DFT results

We ran r²SCAN+rVV10 with independent particles and HSE06's gap, at long wavelengths on CsLu3As2Se2 (R-3m) (gap: HSE06, wavelength: 800, thickness: 500) and found that its long-wave refractive index by independent particles is 2.97 and its long-wave birefringence by independent particles is 0.135.
When Sc4I3Cl3 (Cm) (gap: HSE06, wavelength: 589, thickness: 500) is calculated with r²SCAN+rVV10 with independent particles and HSE06's gap, at long wavelengths, the long-wave refractive index by independent particles is 2.73 and the long-wave birefringence by independent particles is 0.073.
When Lu2TaO4(AsO4) (I-4) (gap: HSE06, wavelength: 589, thickness: 500) is calculated with r²SCAN with independent particles and HSE06's gap, at long wavelengths, the long-wave refractive index by independent particles is 1.99 and the long-wave birefringence by independent particles is 0.068.
When Ca5Fe3O8 (F222) (gap: HSE06, wavelength: 589, thickness: 500) is calculated with r²SCAN+U with independent particles and HSE06's gap, at long wavelengths, the long-wave refractive index by independent particles is 1.96 and the long-wave birefringence by independent particles is 0.014.
When Cs2LaIO6 (Fm-3m) (gap: HSE06, wavelength: 589, thickness: 500) is calculated with r²SCAN+rVV10 with independent particles and HSE06's gap, at long wavelengths, the long-wave refractive index by independent particles is 1.94 and the long-wave birefringence by independent particles is 0.000.
When KCoO2 (I-42d) (gap: own, wavelength: 589, thickness: 500) is calculated with r²SCAN+U with independent particles and r²SCAN+U's gap, at long wavelengths, the long-wave refractive index by independent particles is 2.21 and the long-wave birefringence by independent particles is 0.092.
When NaTbS2 (R-3m) (gap: HSE06, wavelength: 589, thickness: 500) is calculated with PBE with independent particles and HSE06's gap, at long wavelengths, the long-wave refractive index by independent particles is 2.30 and the long-wave birefringence by independent particles is 0.129.
When LuUO4 (P4/mbm) (gap: HSE06, wavelength: 589, thickness: 500) is calculated with r²SCAN with independent particles and HSE06's gap, at long wavelengths, the long-wave refractive index by independent particles is 2.21 and the long-wave birefringence by independent particles is 0.110.
We ran r²SCAN+rVV10 with independent particles and HSE06's gap, at long wavelengths on CsOsTeO6 (P4122) (gap: HSE06, wavelength: 589, thickness: 500) and found that its long-wave refractive index by independent particles is 2.37 and its long-wave birefringence by independent particles is 0.132.
We ran r²SCAN with independent particles and HSE06's gap, at long wavelengths on PbHfO3 (R3c) (gap: HSE06, wavelength: 589, thickness: 500) and found that its long-wave refractive index by independent particles is 2.29 and its long-wave birefringence by independent particles is 0.018.
We ran r²SCAN+rVV10 with independent particles and HSE06's gap, at long wavelengths on AgBi2O2I3 (P4/nmm) (gap: HSE06, wavelength: 589, thickness: 500) and found that its long-wave refractive index by independent particles is 2.58 and its long-wave birefringence by independent particles is 0.119.
When SnTa2O6 (C2/c) (gap: G0W0, wavelength: 589, thickness: 500) is calculated with r²SCAN+rVV10 with independent particles and G0W0's gap, at long wavelengths, the long-wave refractive index by independent particles is 2.24 and the long-wave birefringence by independent particles is 0.135. Experiment gives it a refractive index of 2.388 (at 589 nm, least principal value).
We ran r²SCAN with independent particles and HSE06's gap, at long wavelengths on GdOF (R-3m) (gap: HSE06, wavelength: 589, thickness: 500) and found that its long-wave refractive index by independent particles is 1.82 and its long-wave birefringence by independent particles is 0.023. Measurements on GdOF (phase not stated) find a refractive index of 1.8 (at 589 nm).
When LuAlO3 (Pnma) (gap: G0W0, wavelength: 589, thickness: 500) is calculated with r²SCAN with independent particles and G0W0's gap, at long wavelengths, the long-wave refractive index by independent particles is 1.87 and the long-wave birefringence by independent particles is 0.027. In the lab, LuAlO3 (Pnma) shows a refractive index of 1.94 (298 K, Ce-activated).
When ilmenite-type CuVO3 (R-3) (gap: HSE06, wavelength: 589, thickness: 500) is calculated with r²SCAN with independent particles and HSE06's gap, at long wavelengths, the long-wave refractive index by independent particles is 3.74 and the long-wave birefringence by independent particles is 0.290.
We ran r²SCAN+D4 with independent particles and HSE06's gap, at long wavelengths on ordered AuBr0.25Cl0.75 (Pmm2) (gap: HSE06, wavelength: 589, thickness: 500) and found that its long-wave refractive index by independent particles is 2.26 and its long-wave birefringence by independent particles is 0.171.
When Rb2KMoF6 (Fm-3m) (gap: HSE06, wavelength: 589, thickness: 500) is calculated with r²SCAN with independent particles and HSE06's gap, at long wavelengths, the long-wave refractive index by independent particles is 1.47 and the long-wave birefringence by independent particles is 0.000.
When PbCO3 (R3m) (gap: HSE06, wavelength: 589, thickness: 500) is calculated with r²SCAN+rVV10 with independent particles and HSE06's gap, at long wavelengths, the long-wave refractive index by independent particles is 2.01 and the long-wave birefringence by independent particles is 0.240. Measurements on PbCO3 (cerussite, Pnma) find a refractive index of 2.08 (at 589 nm) and a size of the birefringence of 0.274 (single crystal, at 589 nm).
When TaVH2Se4 (P-6m2) (gap: HSE06, wavelength: 589, thickness: 500) is calculated with r²SCAN+rVV10 with independent particles and HSE06's gap, at long wavelengths, the long-wave refractive index by independent particles is 3.35 and the long-wave birefringence by independent particles is 0.409.
We ran r²SCAN+rVV10 with independent particles and HSE06's gap, at long wavelengths on pyrargyrite Ag3SbS3 (gap: HSE06, wavelength: 589, thickness: 500) and found that its long-wave refractive index by independent particles is 2.87 and its long-wave birefringence by independent particles is 0.117. Measurements on it find a refractive index of 3.1 (pyrargyrite, at 589 nm) and a size of the birefringence of 0.2 (pyrargyrite, at 589 nm, uniaxial negative).
When ZnSc2S4 (Fd-3m) (gap: G0W0, wavelength: 589, thickness: 500) is calculated with r²SCAN+rVV10 with independent particles and G0W0's gap, at long wavelengths, the long-wave refractive index by independent particles is 2.47 and the long-wave birefringence by independent particles is 0.000.
When K2Tl4(CO3)3 (Cm) (gap: HSE06, wavelength: 589, thickness: 500) is calculated with r²SCAN with independent particles and HSE06's gap, at long wavelengths, the long-wave refractive index by independent particles is 1.85 and the long-wave birefringence by independent particles is 0.175.
When TiSbI3Cl4 (P63mc) (gap: HSE06, wavelength: 589, thickness: 500) is calculated with r²SCAN+D4 with independent particles and HSE06's gap, at long wavelengths, the long-wave refractive index by independent particles is 2.17 and the long-wave birefringence by independent particles is 0.135.
When ZrSnSe3 (Pnma) (gap: HSE06, wavelength: 589, thickness: 500) is calculated with r²SCAN+rVV10 with independent particles and HSE06's gap, at long wavelengths, the long-wave refractive index by independent particles is 3.17 and the long-wave birefringence by independent particles is 0.145.